| Crystal | Symmetry | System | Functional | Remark | Result |
|---|---|---|---|---|---|
| vacancy-compensated Er-doped Pca2₁ Hf0.5Zr0.5O2, Er on 6.25% of cation sites and vacancies on 1.56% of O sites | - | on a (001) polar-phase template at -2% epitaxial strain, in its own energetically favored orientation, one Hf15Zr15Er2O63 quasirandom configuration | PBEsol | not checked against measurements | energy referenced to the polar Pca21 film -23.5 meV per formula unit |
| *CH2NCHCH → *CHCHN + *CH2 on the Al-terminated (10-11) facet of Ni2Al3 | - | - | RPBE//rev-vdW-DF2 | not checked against measurements | reaction energy with each species adsorbed separately -0.80 eV |
| gaseous Zn4(C5H9O2)4(Et)4 (C5H9O2 has SMILES [O-]CC1CCCO1) | - | from the crystal structure (I41/a, Z = 2, primitive cell) | rev-vdW-DF2 | - | total dipole moment 0.59 D; lowest harmonic frequency 15 cm⁻¹; mean distance between bonded zinc and carbon atoms 1.966 Å; mean distance between bonded zinc and oxygen atoms 2.108 Å |
| GaN(0001) with three OH and one H2O per four outermost Ga atoms, one on each | - | Zn atom (in C2H5Zn; bonded to C, and to 3 O of the surface) of the adsorbed product of the step O-H* + ZnEt2 → O-ZnEt* + C2H6, adsorbed at an areal density of 0.95/nm² | r²SCAN ΔSCF on r²SCAN+rVV10 geometries | not checked against measurements; the slab has an unscreened polarization field; the surface is metastable, as it has a lower form; the product may have lower forms | Zn 2p3/2 core-level binding-energy shift relative to Zn with 2 C neighbours in gaseous DEZ -2.47 eV; initial-state part of the Zn 2p3/2 shift (relative to Zn bonded to 2 C in gaseous ZnEt2) -1.63 eV; final-state (screening) part of the Zn 2p3/2 shift (relative to Zn bonded to 2 C in gaseous ZnEt2) -0.84 eV |
| the reaction Al(C2H5)2* → Al(C2H5)* + C2H5* on Al/Ru-terminated RuAl(110) | - | - | r²SCAN+rVV10//rev-vdW-DF2 | the same calculation in rev-vdW-DF2 missed its lab check; the slab's lower magnetic state isn't used | energy barrier for the surface reaction from the adsorbed initial state 0.02 eV |
| diffusion of the pair of substitutional P and a vacancy on Si sites along the (211) twin boundary in C11b WSi2 | - | - | r2SCAN | not checked against measurements | defect segregation energy with respect to bulk WSi2 (negative = bound) -0.69 eV |
| an extra Sn atom in amorphous Si2N2O | - | charge +2, Fermi level at mid-gap, mean over cells' lowest sites | HSE06 on r²SCAN geometries | not checked against measurements; a learned potential made the glass; the guest binds to a flaw of the glass in some cells | dissolution energy with respect to a free Sn atom -0.32 eV |
| a-InGaZnO4 functionalized with OH at 6.9 groups/nm² | - | N atom (in C6H18N3Ta; bonded to 2 C and Ta; N-C 1.46 Å, N-Ta 1.94 Å) of the adsorbed product of the step O-H* + O-Ta(NMe2)4* → (O)2Ta(NMe2)3* + HNMe2 (earlier: Ta(NMe2)5 binds at O-H and loses NMe2 as HNMe2), adsorbed at an areal density of 0.86/nm² | HSE06 ΔSCF on r²SCAN+rVV10 geometries | its lab check passed, but had no case like this; one small patch, and a learned potential made the glass; the surface is metastable, as it has a lower form; the product may have lower forms | N 1s BE (vs. E_vac of the adsorbate-free surface, one-point calibration to experiment) 404.05 eV |
| a-SiO2 surface at a coverage of 4.1 F nm⁻² | - | etch step (*O)2SiF2 + HF(g) → (*O)SiF3 + *OH (HF breaking the Si-O back bond; once the site has reacted with 1 HF), Si center, neighbors before reaction F (1.56 Å), F (1.57 Å), O (1.60 Å) and O (1.60 Å), scission of the 1.60 Å bond, 1.45 nm² cell | r²SCAN+rVV10 | one patch of a glass that a learned potential made; one site of one small amorphous model; the surface is metastable, as it has a lower form; charges from the smooth valence density | transition-state Bader charge summed over all atoms of the incoming gas -0.08 e; summed Bader partial charge of the atoms supplied by the gas (after reaction, before product desorption) -0.13 e |
| H3PO4 attack on a Ga(OH)2(H2O)-PH2 cluster representing GaP with Ga–P bond rupture in aqueous medium | - | 4 additional explicit waters, etchant concentration 1 mol/L, via initial coordination of the entering group to the metal | ωB97M-V/SMD//B3LYP-D4 | this method missed its lab check; the change with temperature is unreliable; the metal has fewer neighbors than in many solids, so may react far more easily than its film; the metal may hold too few waters; ωB97M-V's barriers on metals are below measured ones | effective activation Gibbs energy at 80 °C (maximum rise above the lowest preceding minimum, reactants included) 66.6 kJ mol⁻¹; log10(k_Eyring/s⁻¹) per bond at 80 °C with 1 mol/L etchant 3.0; effective activation Gibbs energy at 160 °C (maximum rise above the lowest preceding minimum, reactants included) 67.2 kJ mol⁻¹; log10(k_Eyring/s⁻¹) per bond at 160 °C with 1 mol/L etchant 4.8 |
| thermal atomic layer deposition of W on W(110) using WCl5, O2 and CH3OH, pulsed in that order | - | doses: 10 Pa for 2 s then 100 Pa for 10 s then 100 Pa for 10 s, with 5 s purges | a mean-field microkinetic model on rev-vdW-DF2 (worse than guessing on published processes) | this model missed its lab check; saturation is unsure, as dense layers rebuild the surface; no growth of W, with solid W17O47 favoured; that may be false, as this functional puts deposition too far uphill | net W deposition per ALD cycle at 100 °C 0.00 atoms/nm²; net W deposition per ALD cycle at 200 °C 0.00 atoms/nm²; net W deposition per ALD cycle at 300 °C 0.00 atoms/nm²; net W deposition per ALD cycle at 400 °C 0.00 atoms/nm² |
| ordered Hf0.5Zr0.5O2 | Pc | N-Ta pair (N_O–Ta_Hf), ferroelectric orthorhombic phase with alternating (001) planes of Hf and Zr, q = -2, at the O site neighboring 2 Hf at 2.13–2.25 Å and 2 Zr at 2.13–2.26 Å | r2SCAN | - | Hf Bader charge (one atom, 3.8 Å from the defect center) 2.65 e; Zr Bader charge (one atom, 4.2 Å from the defect center) 2.65 e; O Bader charge (one atom, 4.5 Å from the defect center) -1.34 e |
| GaAlAs2 (P-4m2) with Cd on 3.12% of the Al sites (3.4×10²⁰ cm⁻³) | - | ordered alloy, periodic array of neutral dopants, at the undoped r2SCAN lattice, no spin-orbit coupling | LAK on r²SCAN geometries | not checked against measurements | hole Fermi energy Ev − EF of the undoped host at equal hole density in the rigid-band approximation 0.120 eV; rigid-band density of states at the Fermi level of the undoped host at the same hole concentration 4.6e+21 per eV per cm³ |
| bare Rh(111) | - | band of the antisymmetric N-C stretch of CH3 bonded to N (mixed with the rock of CH3 bonded to N; the lower in wavenumber of 2 such; one mode per cell) at the reacting site before the step NMe2* + H* → HNMe2 (earlier: HNMe2 dissociates at a bond to H), 1.0 nm² cell | PBEsol | such values missed their lab check in r2SCAN+rVV10 | harm. freq. 997 cm⁻¹ |
| TS of the ligand exchange Al(CH3)2Cl(g) + GeH4(g) → AlH(CH3)Cl(g) + GeH3CH3(g) | - | along the singlet reaction coordinate | ωB97X-D3(BJ) | - | absolute frequency of the imaginary mode 371 cm⁻¹; length of the additional Al-Ge bond between the two reactants 2.69 Å; Al–Ge Mayer BO (additional inter-reactant bond) 0.31; net charge of the first reactant fragment from Hirshfeld population analysis -0.07 e |
| 4H-SiC | P63mc | Si on C's site next to vanadium (V, which isn't a vacancy) on Si's site, 4H polytype, charge +1, on the C site with 4 Si at 1.89 Å and the Si site with 4 C at 1.88 to 1.89 Å, atom: V with 4 C at 1.91 to 2.37 Å and 4 Si at 2.29 to 2.63 Å, part of the defect | r²SCAN ΔSCF | such values missed their lab check, which had only other elements; less sure, as charge may have moved towards the hole | V 2p core-level binding-energy shift relative to vanadium (V) on the Si site at charge +1 -0.86 eV; final-state (screening) contribution to the V 2p core-level shift relative to substitutional vanadium (V, not a vacancy) on the Si site at charge +1 -0.09 eV |
| non-crystalline Al2O3 layer over a non-crystalline InGaZnO4 underlayer | - | Ga atom (bonded to 5 O at 1.86 to 2.00 Å; 2.7 Å from the defect's centre; 0.8 Å into the amorphous InGaZnO4 from the interface) at an O vacancy with added S (charge +6; 2.3 Å into the amorphous InGaZnO4 from the interface) in a stack | PBEsol ΔSCF on HSE06 geometries | atoms' shifts narrowly missed their lab check; one small model of the interface; includes a wider rearrangement of the stack; an unsure alignment; atoms move off their sites; the passivant doesn't stay bonded at the defect | core-level shift (CLS) of Ga 2p from its mean binding energy inside the pristine (defect-free) amorphous InGaZnO4 0.99 eV; initial-state part of ΔEB(Ga 2p) w.r.t. the mean EB of interior sites in amorphous InGaZnO4 with the defect absent 0.78 eV; Ga 2p CLS, screening part (ref. mean line inside defect-free a-InGaZnO4) 0.21 eV |
| sublimation Ag4(C10H17N2)4(s) → Ag4(C10H17N2)4(g) (C10H17N2 has SMILES CC1(C)CC2CC(C)(C)[N-]C2=N1) | - | molecular crystal, space group Fddd, 2 formula units per primitive cell, an ordered model of a disordered crystal | rev-vdW-DF2 | this method missed its lab check on differences between like compounds | ΔZPVE (solid → vapor) -5.8 kJ mol⁻¹ |
| amorphous In-Ga-Zn oxide (In:Ga:Zn = 1:2:1) | - | Zn atom (neighbours O at 1.92, 1.93 and 1.95 Å; H at 1.71 Å; nearest metal Ga at 3.12 Å; 1.71 Å from the defect) at an O vacancy holding one H (charge +1; as H on metal; the missing O was bonded to 2 In, 1 Ga and 1 Zn; nearest metals Zn at 2.0 Å, In at 2.2 Å, In at 2.3 Å, Ga at 2.5 Å and In at 3.3 Å) | r2SCAN | such values missed their lab check; a learned potential made the glass | ⁶⁷Zn NQCC (C_Q) 13.5 MHz; EFG asymmetry parameter η 0.61 |
| bimolecular gas-phase insertion step GeH2 + SiH2I2 → GeH3SiHI2 | - | - | r²SCAN-D4//ωB97X-D3(BJ) | - | enthalpy change from reactants to products at 298 K -199.6 kJ mol⁻¹ |
| rutile SnO2 | - | Ta substitutional on Sn, charge state +1 | PBEsol (partly with r²SCAN force constants) + T-matrix | not checked against measurements; the defect's scattering is probably a little low; a charged defect's resonance can depend on the cell's size | lowest-lying phonon scattering resonance frequency, phase-shift derived, sharp or broad 2.2 THz |
| amorphous In-Ga-Zn-O (In:Ga:Zn = 3:1:1) | - | O vacancy (charge +1; the missing O was bonded to 4 In; nearest metals In at 1.9 Å, In at 2.1 Å, In at 2.3 Å, In at 2.8 Å and Zn at 3.8 Å) | HSE06 | not checked against measurements; a learned potential made the glass; the structure isn't a minimum in HSE06 | energy measured from the midpoint of the two neighbouring charge states' energies (never thermodynamically stable if positive) 1.37 eV |
| wurtzite BeO | P63mc | Au on Be's site | r²SCAN with HSE06 band edges | a further charge may be stable; this method missed its lab check | highest thermodynamically stable charge state 2 e; lowest stable charge state -3 e |
| the first intermediate in the aqueous cleavage of the Si-Si bond of Si(SiH3)(OH)2-SiH3 (a cluster model of silicon) by OH⁻ | - | 1 further explicit water, etchant at 1 mol/L, associative path; at this point: adduct | ωB97M-V/SMD//B3LYP-D4 | - | Si-Si Wiberg bond order (bond to the leaving group) 0.84; IAO-derived charge of the silicon center 1.24 e; IAO charge on the leaving Si 0.22 e |
| monoclinic ZrO2 | - | Ru substitutional on Zr, charge -3, spin 1/2, about C1 symmetry, nucleus: Zr with 7 O at 1.98 to 2.30 Å, 3.65 Å from the atom with the most spin | PBEsol on HSE06 geometries | this charge is never the stable one | Voronoi spin population of the atom 0.014 electrons |
| amorphous In-Ga-Zn-O (In:Ga:Zn = 1:3:2) | - | O atom (bonded to 1 In and 2 Ga; 2.64 Å from the defect) at an O vacancy holding one H (charge -1; as H on metal; the missing O was bonded to 2 In, 1 Ga and 1 Zn; nearest metals Ga at 2.1 Å, In at 2.2 Å, Zn at 2.2 Å, In at 2.4 Å and Zn at 3.2 Å) | HSE06 on r²SCAN geometries | such values missed their lab check; a learned potential made the glass; it may ionize in a larger cell; metals trap two of the electrons, and in HSE06 such forms are almost never as stable as charge +1 | nuclear quadrupole coupling constant C_Q of ¹⁷O 6.15 MHz |
| hydroxylated MgO(111), with 13.1 bridging OH per nm² | - | C atom (bonded to 3 H and N; C-N 1.44 Å; one of 2 alike) of intact adsorbed Hf(NMe2)4, coverage 1.09 per nm² | PBEsol ΔSCF on r²SCAN+rVV10 geometries | its lab check passed, but had no case like this | C 1s BE (vs. E_vac of the adsorbate-free surface, one-point calibration to experiment) 288.52 eV |
| the reaction AlHCl2* → AlCl2* + H* on Al-terminated NiAl(100) | - | - | harmonic transition-state theory on rev-vdW-DF2 | this method missed its lab check on barriers | lg(k_fwd/s⁻¹) at 200 °C 9.0; lg(k_fwd/s⁻¹) at 300 °C 9.7; lg(k_fwd/s⁻¹) at 400 °C 10.2; common logarithm of the rate constant of the back reaction in s⁻¹ per site, at 300 °C and unit coverages 9.2; log10 of the reactive uptake coefficient per gas-surface collision at T = 300 °C 0.0 |
| an O vacancy with added F near the interface of amorphous Al2O3 on monolayer WSe2 | - | 1.7 Å into the amorphous Al2O3 from interface 1 | r²SCAN+rVV10 | one site in one model; not checked against measurements | binding energy with respect to atomic F (positive = exothermic binding), q = +1 → +1 7.09 eV; binding energy with respect to atomic F (positive = exothermic binding), q = 0 → 0 5.55 eV; passivation energy relative to a free F atom (positive for binding), EF at the valence-band edge of monolayer WSe2 6.99 eV; passivation energy relative to a free F atom (positive for binding), mid-gap Fermi level of monolayer WSe2 6.28 eV; binding energy (positive if bound) relative to a free F atom, Fermi level at the CBM of monolayer WSe2 5.58 eV |
| gaseous Hf(SiH3)(NMe2)3 | - | name: tris(dimethylamido)(silyl)hafnium | B2GP-PLYP-D3(BJ)//ωB97X-D3(BJ) | not checked against measurements; the ion is at best metastable; a dipole-bound anion wouldn't show in this basis | electron affinity E(optimized neutral) − E(optimized anion) -0.35 eV |
| amorphous Ga-Zn oxide (Ga:Zn = 1:1) | - | O atom (neighbours Ga at 1.83 Å (which has 4 O), Zn at 1.93 Å (4 O), Zn at 1.97 Å (5 O)), defect-free, quenched sample 1, 1 eV broadening, energy scale calibrated to ZnO's measured peak | r²SCAN with half a core hole | such values missed their lab check; a learned potential made the glass | E_onset (O K-edge, σ = 0.25 Mb) 532.37 eV; spectral centroid Ec of the oxygen K-edge absorption in the range 528 to 548 eV 538.87 eV; O K-edge XANES peak energy (peak 1 of 2) 535.3 eV; E_peak (O K-edge XAS, 2nd of 2 peaks) 538.0 eV |
| gaseous Si(CF3)2 | - | name: bis(trifluoromethyl)silicon | G0W0@ωB97X-D3(BJ)//ωB97X-D3(BJ) | not checked against measurements | electron binding energy of occupied level 10, numbered downward from the highest with degenerate levels taken together 20.3 eV; electron binding energy of occupied level 11, numbered downward from the highest with degenerate levels taken together 21.0 eV; electron binding energy of occupied level 12, numbered downward from the highest with degenerate levels taken together 23.6 eV; electron binding energy of occupied level 13, numbered downward from the highest with degenerate levels taken together 23.8 eV; electron binding energy of occupied level 14, numbered downward from the highest with degenerate levels taken together 38.2 eV; electron binding energy of occupied level 15, numbered downward from the highest with degenerate levels taken together 40.8 eV |